DFT results

Compound  Space group  System  measured  Theory  Remark  Formation energy [eV/atom]
La$_{2}$Zn$_{6}$Sn$_{3}$  P$\bar{6}$2m  -  -  DFT (r2SCAN)  -  -0.41
CdSnS3  R3m  -  -  MACE-MPA-0 (machine-learned potential)  doubtful: it includes the strain energy of another functional's geometry  -0.28
WMo$_{3}$Te$_{8}$  Pm  -  -  DFT-LDA  doubtful: it includes the strain energy of another functional's geometry  -0.19
monoclinic AlGaO$_{3}$  -  -  -  DFT (PBEsol)  -  -2.55
Si$_{2}$Se$_{3}$S  C2  -  -  DFT (PBEsol)  -  -0.46
Au$_{2}$PbPSb  Amm2  -  -  DFT (PBEsol)  -  0.06
GeSi$_{5}$N$_{8}$  Pm  -  -  PET-OMat-S (machine-learned potential)  -  -0.97
CsZnBr$_{3}$  P6$_{3}$/mmc  -  -  MS2  doubtful: it includes the strain energy of another functional's geometry  -1.37
Li4SeSO8  P-1  -  -  r2SCAN+rVV10  doubtful: it includes the strain energy of another functional's geometry  -1.88
WMo2VO8  Cm  -  -  rVV10  doubtful: it includes the strain energy of another functional's geometry  -2.07
Mg$_{8}$ZnCdO$_{10}$  C2/m  -  -  DFT (PBEsol)  -  -2.48
Zn$_{4}$S$_{3}$Se  Cm  -  -  DFT (PBE)  -  -0.79
In$_{3}$GaP$_{2}$Sb$_{2}$  Fmm2  -  -  DFT (PBE)  doubtful: it includes the strain energy of another functional's geometry  -0.15
IrPtPd$_{2}$Si$_{4}$  Pm  -  -  DFT (PBEsol)  -  -0.71
Nb$_{3}$SbO$_{10}$  Cm  -  -  DFT (PBE)  doubtful: it includes the strain energy of another functional's geometry  -2.28
HfWNi$_{4}$  C2/m  -  -  DFT (PBE)  doubtful: it includes the strain energy of another functional's geometry  -0.24
TiSn$_{2}$Se$_{6}$  C2/m  two-dimensional (2D) nanosheet, number of layers: 1  -  PBE+D3(BJ)  -  -0.46
MgCdHgZnTe4  I-4  -  -  PBE+D3(BJ)  -  -0.36
SnSb$_{2}$S$_{2}$Te$_{2}$  R$\bar{3}$m  -  -  PET-OMat-S (machine-learned potential)  -  -0.07
HfSnSeS$_{3}$  -  two-dimensional (2D) nanosheet  -  DFT (PBEsol)  -  -0.90
Mo$_{2}$SeTe$_{3}$  Pmn2$_{1}$  -  -  PET-MAD-S 1.6 (machine-learned potential)  doubtful: it includes the strain energy of another functional's geometry  -0.40
NbCr$_{2}$  P6$_{3}$/mmc  -  NbCr2 (Fd-3m): formation enthalpy = -20.9 kJ/mol  MACE-MPA-0 (machine-learned potential)  -  -0.03
MgY2Sb2  P4/mbm  -  -  DFT (PBEsol)  -  -0.89
Sb$_{4}$Se$_{3}$Te$_{3}$  C2/m  -  -  DFT (r2SCAN)  doubtful: it includes the strain energy of another functional's geometry  -0.18